{"compound": "clean Ru(0001) surface", "system": "Ge atom (in GeH; bonded to H, and to 3 Ru of the surface) of reacted GeH4 (split into GeH (on Ru) and 3 × H (on Ru)), surface concentration Γ = 0.99 nm⁻²", "method": "r2SCAN+rVV10", "remark": "other products may be lower", "germanium–hydrogen bond length [angstrom]": 1.53, "Ge(adsorbate)-Ru(surface) bond distance [angstrom]": 2.43, "height above the topmost non-hydrogen atom of the adsorbate-free surface [angstrom]": 1.9}
{"compound": "clean (100) surface of germanium with p(2×2) ordering of buckled dimers", "system": "surface Ge atom (bonded to H and 3 Ge; 0.4 Å below the adsorbate-free surface's top heavy atom) beside reacted HCl (split into Cl (on Ge) and H (on Ge)), surface concentration Γ = 0.78 nm⁻²", "method": "r2SCAN+rVV10", "remark": "other products may be lower", "germanium–hydrogen bond length [angstrom]": 1.54, "smallest bonded Ge–Ge distance [angstrom]": 2.45, "Ge-Ge bond length (max) [angstrom]": 2.51}
{"compound": "H-terminated Si0.5Ge0.5(100)-(2×1) (one H per dimer atom)", "system": "surface Ge atom (bonded to H and 2 Ge, and to Si of the adsorbate; 0.1 Å above the adsorbate-free surface's top heavy atom) beside reacted SiF2 (inserted into a surface Ge-Si bond), surface concentration Γ = 0.82 nm⁻²", "method": "r2SCAN+rVV10", "remark": "one random arrangement of the alloy; other products may be lower", "germanium–hydrogen bond length [angstrom]": 1.54, "smallest bonded Ge–Ge distance [angstrom]": 2.43, "Ge-Ge bond length (max) [angstrom]": 2.44, "bond length between surface Ge and adsorbate Si [angstrom]": 2.37}